formula  space group  system  method  frequency below which heat is carried in 100 nm grains (50%) [cm-1]  frequency below which heat is carried in 100 nm grains (90%) [cm-1]
YMgScSe₄  Imma  absolute temperature 600 K  r2SCAN+rVV10  46  132
AgFe(CO₃)₂  R3̄  absolute temperature 600 K  r2SCAN+U  66  216
Bi₃O₄Cl  C2/c  absolute temperature 300 K  DFT (r2SCAN)  43  310
Zn₂TiF₈  C2/m  absolute temperature 300 K  DFT (r2SCAN)  66  286
BaSr₄Te₅  I4/mmm  absolute temperature 300 K  r2SCAN+rVV10  62  92
Sr₂TiO₃F₂  P4/nmm  absolute temperature 300 K  DFT (r2SCAN)  110  419
AlPSe4  P-42c  at 300 K  r2SCAN+rVV10  100  381
strontium yttrium oxide (SrY₂O₄)  Cmcm  absolute temperature 600 K  DFT (r2SCAN)  101  235